DFT results

| compound | case | functional | mean Z* of Mn [e] | mean Z* of Hf [e] | mean Z* of O [e] |
|---|---|---|---|---|---|
| monoclinic HfO₂, space group P21/c, doped with manganese (6.25% of cation sites) and containing 3.12% compensating oxygen vacancies | stress-free, one quasi-random Hf30Mn2O62 cell | r2SCAN+rVV10 | 2.40 | 5.09 | -2.54 |
| monoclinic HfO₂, space group P21/c, doped with manganese (3.12% of cation sites) and containing 1.56% compensating oxygen vacancies | stress-free, one quasi-random Hf31MnO63 cell | r2SCAN+rVV10 | 2.42 | 5.12 | -2.56 |